Computed values

BaTiO3 perovskite (2 Na_Ba + 1 O vacancy per 8 f.u.) (lowest arrangement found, stress-free, space group Pm, pseudocubic axes a ≤ b ≤ c) was studied in LDA (remark: not checked against measurements; includes local shifts around the defects), where its mean polar displacement of Ti along a equals 0.000 Å, its mean polar displacement of Ti along b equals 0.053 Å and its mean polar displacement of Ti along c equals 0.122 Å.

An O atom (bonded to 2 In, 1 Ga and 1 Zn; 3.24 Å from the defect) at an O vacancy holding two H (charge +2; as one H on metal and a hydroxyl; the missing O was bonded to 4 In; nearest metals In at 2.1 Å, In at 2.3 Å, In at 2.3 Å, In at 2.6 Å and Ga at 3.5 Å) in amorphous In-Ga-Zn-O (In:Ga:Zn = 3:1:2) was studied in LAK on r2SCAN geometries (remark: such values missed their lab check; a learned potential made the glass), where its quadrupole coupling C_Q of ¹⁷O equals 3.72 MHz.

Within ωB97M-V/SMD//B3LYP-D4, Ti-N bond breaking at the oxidized surface of titanium nitride (modeled by the cluster TiF3-NHTi(OH)3) by an aqueous F⁻ etchant (3 further explicit waters, etchant at 1 mol/L, a path on which the metal first binds the new group) (remark: this method missed its lab check; includes the metal's uptake of water; the metal may hold too few waters; forms with a further bridge, which can be much lower, were left out) is found to have a Gibbs energy of the reactant complex relative to the separated reactants (25 °C) of -76.4 kJ/mol, a Gibbs energy of the first transition state relative to the separated reactants (Ti-F forms, 25 °C) of -42.0 kJ/mol, a Gibbs energy of the intermediate relative to the separated reactants (with the bond whole and a new group other than water on the metal, 25 °C) of -102.8 kJ/mol and a Gibbs energy of the product complex relative to the separated reactants (25 °C) of -163.2 kJ/mol.

An O atom (bonded to 1 Ga and 3 Zn at 1.88 to 2.02 Å) in amorphous Ga-Zn oxide (Ga:Zn = 1:2) (defect-free, quenched sample 6) was studied in LAK on r2SCAN geometries (remark: such values missed their lab check; a learned potential made the glass), where its quadrupole coupling C_Q of ¹⁷O equals 2.10 MHz.

Platinum replacing titanium in TiSi (titanium monosilicide) [Pnma, No. 62] was studied in PBEsol on r2SCAN geometries (remark: not checked against measurements), where its solution energy (against bulk Pt and bulk Ti) equals 1.89 eV.

Within RPBE//r2SCAN+rVV10, the etch step (*O)2SiF(OH) + HF(g) + HF(g) → (*O)SiF2(OH) + *OH + HF(g) (HF breaking the Si-O back bond, with a second HF as the proton's relay) on OH-covered SiO2 (0001) surface (α-quartz model) with 9.7 silanediol-type hydroxyls per nm², counted as OH (1.44 nm² cell) (remark: r2SCAN+rVV10 missed its lab check on barriers; a higher saddle may lie on the way; the saddle may be that of another motion) is found to have an activation barrier (from the adsorbed state) of 2.14 eV, a transition-state energy (relative to the separated reactants) of 1.48 eV and a reverse barrier (from the adsorbed products) of 1.40 eV.

Within RPBE on rescaled r2SCAN geometries, a free-standing 0.86 nm thick (010) film of PdSi [Pnma] (5 atomic layers, 300 K, current along [001]) (remark: not checked against measurements) is found to have a ballistic conductance per width of 3.97 G₀/nm, a ballistic conductance per cross-sectional area of 0.353 ×10¹⁵ S/m², a ratio to the bulk's ballistic conductance per area of 0.799 and a ratio to the bulk's conductivity (at the same constant relaxation time) of 0.427.

the reaction SiH2I2* → SiH2I* + I* on Si-terminated TaSi2(10-12) precovered with 9.2 Cl per nm² (1.53 nm² cell) was studied in harmonic transition-state theory on rev-vdW-DF2 (remark: this method missed its lab check on clean surfaces' barriers; the layer has a lower arrangement that the search missed; the barrier may be too high, as the path starts above the reactants' lowest state; the surface itself rearranges; counts from the reactant's rearranged layer; the top may be too high, as its layer is in a higher form than the reactant's; may include a further rebuilding of the surface; the layer is metastable; DFT didn't follow the whole path), where its log10 of the reaction probability per collision from the gas (300 °C, if the layer doesn't block it) equals -24.1.

A gallium–vacancy defect pair (Ga_In–V_In) in bixbyite indium oxide [Ia-3, No. 206] (on the In site with 6 O neighbours at a mean 2.19 Å and the In site with 6 O neighbours at a mean 2.19 Å, net spin 0 μB at charge -1 and 1 μB at charge -2, in a metastable form at charge -1) was studied in HSE (remark: one charge is never the lowest (negative U)), where its transition level above valence band (-1/-2) equals 2.23 eV and its transition level below conduction band (-1/-2) equals 0.38 eV.

HfS2 (hafnium disulfide) [P-3m1, No. 164] (1T polytype, in tension along [0001], other stresses relaxed) was studied in r2SCAN+rVV10, where its Young's modulus (at small strain) equals 37 GPa.

Manganese replacing tin in rutile tin dioxide [P42/mnm, No. 136] (charge 0, spin 3/2, about D2h symmetry, nucleus: O with 1 Mn at 1.94 Å and 2 Sn at 2.08 to 2.09 Å, 1.94 Å from the atom with the most spin, mean of 4 alike) was studied in HSE, where its net p spin on the atom (in its PAW sphere) equals -0.023 electrons.

An ordered monolayer of the carboxylic acid C19H38O2 (R-COOH → RCOO* + H*, R = octadecyl, H* on a surface anion) on bare β-Ga2O3(010) (2.91 molecules per nm², 2 per cell) was studied in BEEF-vdW on rev-vdW-DF2 geometries (remark: this kind of calculation missed its lab check; such changes were mostly too negative), where its change in work function on coating (the step in the vacuum level, with no band bending) equals -1.45 eV.

Within r²SCAN, O on N's site with added H near the interface of Al2O3 on GaN(0001) (4.1 Å into the GaN from interface 1, the Ga face, (0001), of GaN against Al2O3) (remark: one site in one model; the passivant doesn't stay bonded at the defect; its depth differs with its charge; not checked against measurements) is found to have a binding energy (positive if bound) relative to a free H atom (Fermi level at the VBM of GaN) of 2.91 eV and a binding energy (positive if bound) relative to a free H atom (Fermi level at mid-gap of GaN) of 1.73 eV.

Within r2SCAN with HSE06 band edges + a polaron self-interaction correction, Ca on Al's site in Al7BN8 [Cm] (an ordered alloy, on the 4b site with 4 N neighbours at a mean 1.90 Å) (remark: a lower state may be missing; the host's gap may be too narrow; this method missed its lab check) is found to have a transition level above valence band (0/-1) of 1.48 eV and a transition level below conduction band (0/-1) of 3.60 eV.

[Ca(C2H4NO2)(OH)(H2O)5](aq) (capped trigonal prismatic, singlet, ligand bound by 1 carboxyl O; ligand, in any protonation state: glycinate) was studied in B3LYP-D4/C-PCM with 12 explicit outer waters, where its mean bond length from Ca to the ligand's carboxyl O equals 2.463 Å, its mean bond length from Ca to hydroxide equals 2.360 Å, its mean bond length from Ca to water equals 2.482 Å, its number of hydrogen bonds donated to the outer waters equals 8 and its number of hydrogen bonds accepted from the outer waters equals 8.

Within r²SCAN, an Rh atom dissolved interstitially in amorphous ZrO2 (charge 0, mean over cells) (remark: a learned potential made the glass) is found to have a Bader charge of Rh (at the transition state of migration) of 0.23 e, a net spin moment (at the transition state of migration) of 1 μB, a distance from Rh to its nearest atom (at the transition state of migration) of 2.04 Å and a strain energy of the glass (at the transition state of migration) of 2.22 eV.

Within r2SCAN+rVV10//rev-vdW-DF2, CH3CH2I* → CH2CH2I* + H* on Mo(110) precovered with 10.7 F/nm² (1.12 nm² cell) (remark: the same calculation in rev-vdW-DF2 missed its lab check on clean surfaces' barriers; the layer has a lower arrangement that the search missed; the barrier may be too high, as the path starts above the reactants' lowest state; the layer rearranges into a higher form than its reference, and a lower one may exist; any barrier to entering the layer is left out) is found to have an energy of the transition state relative to the gas-phase reactant of -0.18 eV.

Rhodium replacing zinc in zincite (zinc oxide) (charge 0, spin 3/2, about C3v symmetry) was studied in HSE, where its net spin on all the O atoms equals 0.60 electrons, its net spin on all the Rh atoms equals 2.35 electrons and its net spin on all the Zn atoms equals 0.05 electrons.

Within optB86b-vdW on r2SCAN geometries, Be migration by the vacancy mechanism in W [Pm-3n] (on W's site, paired with a vacancy of W) (remark: the same calculation in r2SCAN missed its lab check on differences between solutes) is found to have an activation energy of diffusion with equilibrium vacancies of 5.96 eV and an activation energy of diffusion at a fixed vacancy concentration of 2.35 eV.

Within r2SCAN-D4//ωB97X-D3(BJ), gaseous Mo(NCMe)2 (name: bis(acetonitrile)molybdenum) (remark: not checked against measurements) is found to have a vertical ionization energy of 7.51 eV, an adiabatic ionization energy (the cation is rearranged) of 5.48 eV, a vertical electron affinity of 0.79 eV and an anion vertical detachment energy of 1.93 eV.

A C atom (bonded to H and 2 C; one of 5 alike) of intact adsorbed aniline on Cu(111) (clean surface) (coverage 1.14 per nm²) was studied in RPBE ΔSCF on r2SCAN+rVV10 geometries (remark: not checked against measurements), where its core-level C 1s binding-energy shift (relative to C bonded to H and 2 C in gaseous aniline, a mean over 5 such atoms, after adding the adsorbate-free surface's work function) equals -0.66 eV.

Within transition-state theory with Eckart tunneling on PBE0-D3(BJ)//ωB97X-D3(BJ), the gas-phase ligand-exchange reaction SiF2(CH2CH3)2 + Zn(C2H5)2 → SiF(CH2CH3)3 + Zn(C2H5)F (remark: not checked against measurements) is found to have a log10 of the rate constant in cm³ molecule⁻¹ s⁻¹ (100 °C, high-pressure limit) of -32.1, a log10 of the rate constant in cm³ molecule⁻¹ s⁻¹ (200 °C, high-pressure limit) of -28.9, a log10 of the rate constant in cm³ molecule⁻¹ s⁻¹ (300 °C, high-pressure limit) of -26.7 and a log10 of the rate constant in cm³ molecule⁻¹ s⁻¹ (400 °C, high-pressure limit) of -25.1.

Within optB88-vdW//rev-vdW-DF2, RuF5 adsorbed on Ru/Si-terminated CsCl-type RuSi(110) precovered with 7.2 CH3 per nm² (0.97 nm² cell) (remark: the same calculation in rev-vdW-DF2 missed its lab check on clean surfaces; the surface itself rearranges; the layer rearranges into a higher form than its reference, and a lower one may exist; an adsorbed state may be short-lived) is found to have a change in adsorption energy from the clean surface (positive if weaker) of 1.72 eV.

the clean m-ZrO2(-111) surface with an adsorbed W_6 cluster (lowest heaped or upright form) was studied in r2SCAN+rVV10, where its shortest W-W distance within the cluster equals 2.34 Å, its shortest distance to a surface O atom equals 2.02 Å, its net Bader charge on the cluster equals 1.10 e, its net Hirshfeld spin moment on the cluster equals 1.5 μB and its adhesion energy against the free cluster frozen in this shape (positive if bound) equals 9.41 eV.

Zinc on a lattice site in diamond (carbon) (charge -1, spin 1/2, about C3v symmetry, nucleus: C with 4 C at 1.51 to 1.56 Å, 4.15 Å from the atom with the most spin, mean of 3 alike) was studied in HSE, where its principal ¹³C hyperfine value (smallest in size) equals 1.79 MHz, its principal ¹³C hyperfine value (middle in size) equals 2.17 MHz, its principal ¹³C hyperfine value (largest in size) equals 7.54 MHz and its core-polarization part of the isotropic ¹³C hyperfine coupling equals -1.42 MHz.

Within LAK with a full core hole on r2SCAN geometries, an O atom (neighbours Zn at 1.89 Å (which has 3 O), Zn at 1.96 Å (4 O), Zn at 2.00 Å (4 O), Zn at 2.10 Å (4 O); 2.46 Å from the defect) at an O vacancy (charge +2; the missing O was bonded to 1 In, 1 Ga and 2 Zn; nearest metals Ga at 1.9 Å, Zn at 2.3 Å, Zn at 2.3 Å, In at 2.8 Å and Zn at 3.4 Å) in amorphous In-Ga-Zn-O (In:Ga:Zn = 1:3:2) (1 eV broadening, energy scale calibrated to ZnO's measured peak) (remark: not checked against measurements; a learned potential made the glass) is found to have a peak cross-section of the O K-edge absorption (1st of 3 peaks) of 0.93 Mb, a peak cross-section of the O K-edge absorption (2nd of 3 peaks) of 0.95 Mb and a peak cross-section of the O K-edge absorption (3rd of 3 peaks) of 0.40 Mb.

Within r2SCAN+rVV10 with HSE06 band edges, Ru on Mg's site in Mg3CdTe4 [P-43m] (an ordered alloy, in the growth that favours it most, with chemical potentials relative to the elements of 0 eV for Ru and -1.44 eV for Mg) (remark: not checked against measurements) is found to have a formation energy with Fermi level at valence band top (charge +2) of 1.28 eV, a formation energy with Fermi level at valence band top (charge +1) of 1.79 eV, a formation energy with Fermi level at valence band top (charge 0) of 2.77 eV, a formation energy with Fermi level at valence band top (charge -1) of 4.58 eV, a formation energy with Fermi level at valence band top (charge -2) of 8.05 eV and a formation energy with Fermi level in mid gap of 2.77 eV.

Within LAK on r2SCAN geometries, P-4m2 GaAlAs2 with 6.8×10²⁰ Mg atoms/cm³ occupying 6.25% of the Al positions (ordered alloy, periodic array of neutral dopants, at the undoped r2SCAN lattice, no spin-orbit coupling) (remark: the same calculation in HSE06 missed its lab check) is found to have a theoretical change in the band gap (undoped host with as many holes in jellium) of 0.009 eV, a rise of the absorption edge (undoped host with as many holes in jellium) of 0.226 eV, an optical effective mass (undoped host with as many holes in jellium) of 0.500 m_e and a unscreened plasma energy (undoped host with as many holes in jellium) of 1.37 eV.

Vacancy-assisted diffusion of substitutional nickel on titanium sites in CNTi2 [I41/amd, No. 141] (an ordered alloy) was studied in optB86b-vdW on r2SCAN geometries (remark: not checked against measurements; activation energies built on it missed their lab check), where its migration barrier (along [010]) equals 3.34 eV, its upper bound on the migration barrier (in all three dimensions) equals 3.34 eV and its top of the highest hop in which the guest moves (above the lowest guest-vacancy pair) equals 1.11 eV.

Within r²SCAN, a Ga atom (bonded to 5 O; 3.49 Å from the defect) at interstitial H (charge +1; as a hydroxyl; nearest metals Zn at 2.4 Å, Ga at 2.5 Å, In at 2.7 Å, Zn at 2.8 Å and Zn at 2.9 Å) in amorphous In-Ga-Zn-O (In:Ga:Zn = 1:2:1) (remark: such values missed their lab check; a learned potential made the glass; the sign means little, as η is near 1) is found to have a quadrupole coupling C_Q of ⁷¹Ga of -13.7 MHz and a field-gradient asymmetry η of 0.91.

A surface Hf atom (bonded to 6 O, and to Se of the adsorbate; 1.8 Å below the adsorbate-free surface's top heavy atom) beside intact adsorbed H2Se on hydroxylated monoclinic HfO2(-111), with 2.3 terminal OH and 2.3 bridging OH per nm² (coverage 0.76 per nm²) was studied in PBEsol ΔSCF on r2SCAN+rVV10 geometries (remark: its lab check passed, but had no case like this; at best metastable, as a reacted form is lower; less sure for a transition metal in a compound), where its core-level Hf 4f7/2 binding-energy shift (relative to the substrate's own line) equals 0.12 eV.

Within RPBE on r2SCAN+rVV10 geometries, tetragonal (P4mm) BaTiO3(001) sandwiched between short-circuited Fe(001) electrodes (16 cation planes thick, ending in TiO2 below and BaO above, bcc Fe strained to fit the film, abrupt single-domain model, polarized away from the top interface) (remark: not checked against measurements; carriers spilled into the film in r2SCAN+rVV10, so barriers and fields reflect a pinned band edge, not the interface) is found to have an out-of-plane electric field in the film (negative if it opposes the polarization) of 0.0 MV/cm.